{"compound": "KAgF5", "system": "thin (100)-oriented layer, about 13 Å thick (on the ordered crystal's own axes)", "method": "PBEsol", "average DOS within approximately ±0.2 eV of the Fermi level [states/eV per atom]": 0.074}
{"compound": "YTe2", "space_group": "P4/nmm", "system": "(100) surface, 11.0 Å film", "method": "PBEsol", "surface energy γ [J m-2]": 0.55}
{"compound": "CaYAgCu", "space_group": "F-43m", "system": "Vac_Ca^0 defect, 32-atom cell", "method": "PBEsol", "average DOS within approximately ±0.4 eV of the Fermi level [states/eV per atom]": 0.727}
{"compound": "Ba3SrCa2Pd3Ag3", "space_group": "C2", "method": "PET-OMat-S (machine-learned potential)", "volume per atom [Å³/atom]": 30.7}
{"compound": "CuGaW2O8", "space_group": "C2/c", "system": "Zn_Ga defect, 1 in 4", "method": "DD-RSH-CAM", "remark": "doubtful", "calculated largest energy gap near the Fermi level [eV]": 2.404}
{"compound": "vanadium(IV) oxyfluoride", "space_group": "Cc", "system": "Cr_V defect, 1 in 8", "method": "HISS", "remark": "doubtful: the cell isn't fully relaxed", "calculated largest energy gap near the Fermi level [eV]": 3.693, "calculated highest occupied to lowest unoccupied eigenvalue gap [eV]": 3.693, "total spin moment ms of the cell [μB]": 9, "largest on-site spin moment [μB]": 2.533}
{"compound": "Ga3Al2P3Sb2", "space_group": "Imm2", "system": "(100) surface, 4.0 Å film", "method": "HISS", "calculated direct band gap [eV]": 2.491}
{"compound": "trirutile MgBi2O6", "system": "Cr_Bi defect, 1 in 8", "method": "r2SCAN", "unit-cell parameter a [angstrom]": 4.823, "unit-cell edge length c [angstrom]": 9.614, "mean dopant–neighbour distance over the 6 closest atoms [angstrom]": 1.920, "lattice volume change on a per-atom basis [%]": -2.299}
{"compound": "SrSiO3", "space_group": "Pm-3m", "system": "Rh substituting for Si, 1 in 8", "method": "r2SCAN", "unit-cell parameter a [angstrom]": 3.696, "mean dopant–neighbour distance over the 6 closest atoms [angstrom]": 1.974, "lattice volume change on a per-atom basis [%]": 3.158}
{"compound": "Rb2GeClBr3", "space_group": "Immm", "system": "(100) slab, 10.3 Å film", "method": "PBEsol+D3(BJ)", "remark": "doubtful: it includes the strain energy of another functional's geometry", "surface energy γ [J m-2]": 0.30}
{"compound": "Sr4Mg2BiP3", "space_group": "Cm", "method": "PBEsol", "longitudinal sound speed in the polycrystalline material [km/s]": 4.349, "speed of sound (shear waves, polycrystal) [km/s]": 2.520, "θD^el [K]": 273.2}
{"compound": "Nb2FeGa3", "space_group": "P63/mmc", "system": "(10-10) slab, 8.7 Å film", "method": "HISS", "remark": "doubtful: it includes the strain energy of another functional's geometry", "surface energy γ [J m-2]": 1.82}
{"compound": "GaP", "space_group": "P42/mnm", "system": "(100) surface, 13.3 Å film", "measured": "GaP (F-43m): electron affinity = 3.4 eV ((100) face, cleaned and annealed surface, UV photoemission)", "method": "r2SCAN", "E_vac − E_CBM [eV]": 3.91}
{"compound": "CaPd4Ge2", "space_group": "P42/mnm", "method": "r2SCAN", "average DOS within approximately ±0.4 eV of the Fermi level [states/eV per atom]": 0.434}
{"compound": "AsTe", "space_group": "Fm-3m", "method": "r2SCAN", "calculated band gap Eg [eV]": 0.00}
{"compound": "wurtzite-stannite MgCu2SiSe4", "system": "O_Se defect (site 3 of 3), 1 in 16", "method": "MACE-MPA-0+D3(BJ) (machine-learned potential)", "substitution energy [eV]": -2.10}